Calculated properties

The (001) surface of CrSi2 (space group Fddd) (10.5 Å film) was studied in LAK (remark: doubtful: it includes the strain energy of another functional's geometry), where its E_surf equals 1.4 J/m^2.
The (010) face of orthorhombic IrAsTe (space group Pca21, #29) (thickness t = 6.2 Å) was studied in rev-vdW-DF2 (remark: doubtful: it includes the strain energy of another functional's geometry), where its E_surf equals 1.0 J/m^2.
Within r²SCAN, the (010) face of orthorhombic Sc2Te3 (space group Immm, #71) (thickness t = 11.5 Å) is found to have an E_surf of 0.3 J/m^2.
The (100) face of orthorhombic MgHg4SeTe4 (space group Imm2, #44) (thickness t = 4.6 Å) was studied in r²SCAN, where its E_surf equals 0.2 J/m^2.
The (110) face of monoclinic V2TaNb2C5 (space group C2/m, #12) (thickness t = 11.6 Å) was studied in PET-OMat-S (machine-learned potential), where its E_surf equals 2.8 J/m^2.
The (001) face of orthorhombic CoNi2 (space group Immm, #71) (thickness t = 7.3 Å) was studied in MACE-MPA-0 (machine-learned potential), where its E_surf equals 2.6 J/m^2.
Within PET-OMAD-S (machine-learned potential), the (101) face of tetragonal Zr2Ta2Rh (space group I4/mmm, #139) (thickness t = 13.0 Å) is found to have an E_surf of 2.2 J/m^2.
Within MACE-MPA-0 (machine-learned potential), the (110) face of tetragonal TiIr2In (space group P4/mmm, #123) (thickness t = 4.2 Å) is found to have an E_surf of 1.6 J/m^2.